Calculated properties

Compound	Symmetry	System	Method	Remark	Result
Ta2WO6	C2/m, no. 12	-	r²SCAN	-	mean atomic volume 11 Å³/atom
LaAu3	P63/mmc, no. 194	-	r2SCAN+SOC	-	density of states within about 0.4 eV of the Fermi energy 0.390 states/eV per atom
La6Rh2CoPt	R3, no. 146	neutral Co on the Rh site (next to 6 La and 1 Pt), 30-atom cell	PBEsol	-	density of states within about 0.4 eV of the Fermi energy 0.760 states/eV per atom
CaMg2Au2	I4/mmm, no. 139	-	v2-sregTM	-	density of states within about 0.4 eV of the Fermi energy 0.439 states/eV per atom
D019 Fe3Ga(10-10) surface	-	4.4 Å film	PBEsol+SOC	-	net magnetization 1.7 μB/atom
ordered Ta2Ge0.5Si0.5	P4/mcc, no. 124	-	HSE06	-	density of states within about 0.4 eV of the Fermi energy 0.446 states/eV per atom
SrLa2Bi9	P4/mmm, no. 123	neutral Bi monovacancy (site 3 of 4), 24-atom cell	EV93	-	density of states within about 0.4 eV of the Fermi energy 0.565 states/eV per atom
MgY5Sc4	P4/mmm, no. 123	-	r²SCAN	-	density of states within about 0.4 eV of the Fermi energy 1.457 states/eV per atom
Sc2PSe	Pmmn, no. 59	-	HSEsol	-	calculated band gap 0.0 eV
L12 TaCo3	Pm-3m	(311) surface, 4.3 Å film	optB88-vdW	doubtful: it includes the strain energy of another functional's geometry	surface energy per unit area 3.2 J/m^2
ordered Co2FeSi0.25Ge0.75	Pm-3m, no. 221	-	PBEsol	-	net magnetization 1.2 μB/atom
Ti10Ga6N	P-31m, no. 162	Nb incorporated on the Ti sublattice (site 1 of 3), 1 in 20	HSE06	-	density of states within about 0.4 eV of the Fermi energy 0.601 states/eV per atom
Sr8Ag	I4/mmm	-	TASK	-	density of states within about 0.2 eV of the Fermi energy 1.006 states/eV per atom
Bi2O2Te	I4/mmm, no. 139	Sn incorporated on the Bi sublattice, 1 in 10	HSE06	-	calculated largest gap near EF 0.368 eV; calculated electronic gap between occupied and empty levels 0.000 eV
CoPt3Ni2(100) surface	C2/m, no. 12	6.5 Å film	LDA	-	net magnetization 0.8 μB/atom
CaCo6As4	P-6m2, no. 187	Pd incorporated on the Co sublattice (11-fold site), 1 in 18	HSE06	doubtful: it includes the strain energy of another functional's geometry	substitution energy -0.6 eV